Calculated properties

r²SCAN, harmonic gives WB in Cmcm a lowest optical phonon at Γ (negative if imaginary) by r2SCAN of 86 cm⁻¹, a highest phonon at Γ without the LO shift by r2SCAN of 802 cm⁻¹, a lowest phonon among the waves that double the cell (negative if imaginary) by r2SCAN of 37 cm⁻¹, a most imaginary phonon (negative, or 0 if there is none) by r2SCAN of 0 cm⁻¹, a top of the phonon spectrum by r2SCAN of 802 cm⁻¹ and a mean phonon frequency by r2SCAN of 359 cm⁻¹.
r²SCAN, harmonic gives monoclinic Al2Ga2Hf3O16Sn2 in C2/m, no. 12 a lowest optical phonon at Γ (negative if imaginary) by r2SCAN of 62 cm⁻¹, a highest phonon at Γ without the LO shift by r2SCAN of 799 cm⁻¹, a lowest phonon among the waves that double the cell (negative if imaginary) by r2SCAN of 35 cm⁻¹, a most imaginary phonon (negative, or 0 if there is none) by r2SCAN of 0 cm⁻¹, a top of the phonon spectrum by r2SCAN of 801 cm⁻¹ and a mean phonon frequency by r2SCAN of 390 cm⁻¹.
r²SCAN, harmonic gives orthorhombic Cu6Zn2Al intermetallic in Immm, no. 71 a lowest optical phonon at Γ (negative if imaginary) by r2SCAN of 119 cm⁻¹, a highest phonon at Γ without the LO shift by r2SCAN of 303 cm⁻¹, a lowest phonon among the waves that double the cell (negative if imaginary) by r2SCAN of 77 cm⁻¹, a most imaginary phonon (negative, or 0 if there is none) by r2SCAN of 0 cm⁻¹, a top of the phonon spectrum by r2SCAN of 307 cm⁻¹ and a mean phonon frequency by r2SCAN of 169 cm⁻¹.
r²SCAN, harmonic predicts that hexagonal lithium hafnium tantalum phosphide LiHf2Ta3P6 in P63/mcm, no. 193 has a lowest optical phonon at Γ (negative if imaginary) by r2SCAN of 49 cm⁻¹, a highest phonon at Γ without the LO shift by r2SCAN of 405 cm⁻¹, a lowest phonon among the waves that double the cell (negative if imaginary) by r2SCAN of 39 cm⁻¹, a most imaginary phonon (negative, or 0 if there is none) by r2SCAN of 0 cm⁻¹, a top of the phonon spectrum by r2SCAN of 406 cm⁻¹ and a mean phonon frequency by r2SCAN of 237 cm⁻¹.
harmonic phonons (r²SCAN, with PBEsol+U's Born charges) gives orthorhombic calcium cobalt oxide Ca3Co2O7 in Cmc21, no. 36 a lowest optical phonon at Γ (negative if imaginary) by r2SCAN of 123 cm⁻¹, a highest phonon at Γ without the LO shift by r2SCAN of 694 cm⁻¹, a lowest phonon among the waves that double the cell (negative if imaginary) by r2SCAN of 64 cm⁻¹, a most imaginary phonon (negative, or 0 if there is none) by r2SCAN of 0 cm⁻¹, a top of the phonon spectrum by r2SCAN of 694 cm⁻¹ and a mean phonon frequency by r2SCAN of 342 cm⁻¹.
r²SCAN, harmonic gives orthorhombic Na2W2O7 (sodium ditungstate) in Ima2, no. 46 a lowest optical phonon at Γ (negative if imaginary) by r2SCAN of 65 cm⁻¹, a highest phonon at Γ without the LO shift by r2SCAN of 995 cm⁻¹, a lowest phonon among the waves that double the cell (negative if imaginary) by r2SCAN of 24 cm⁻¹, a most imaginary phonon (negative, or 0 if there is none) by r2SCAN of 0 cm⁻¹, a top of the phonon spectrum by r2SCAN of 998 cm⁻¹ and a mean phonon frequency by r2SCAN of 354 cm⁻¹.
r²SCAN, harmonic gives hexagonal Hf5CuSn3 intermetallic in P63/mcm, no. 193 a lowest optical phonon at Γ (negative if imaginary) by r2SCAN of 21 cm⁻¹, a highest phonon at Γ without the LO shift by r2SCAN of 207 cm⁻¹, a lowest phonon among the waves that double the cell (negative if imaginary) by r2SCAN of 25 cm⁻¹, a most imaginary phonon (negative, or 0 if there is none) by r2SCAN of 0 cm⁻¹, a top of the phonon spectrum by r2SCAN of 207 cm⁻¹ and a mean phonon frequency by r2SCAN of 122 cm⁻¹.
r²SCAN+rVV10, harmonic predicts that cubic RuSeTe in P213, no. 198 (element: Te) has a lowest optical phonon at Γ (negative if imaginary) by r2SCAN of 117 cm⁻¹, a highest phonon at Γ without the LO shift by r2SCAN of 258 cm⁻¹, a lowest phonon among the waves that double the cell (negative if imaginary) by r2SCAN of 76 cm⁻¹, a most imaginary phonon (negative, or 0 if there is none) by r2SCAN of 0 cm⁻¹, a top of the phonon spectrum by r2SCAN of 284 cm⁻¹ and a mean phonon frequency by r2SCAN of 186 cm⁻¹.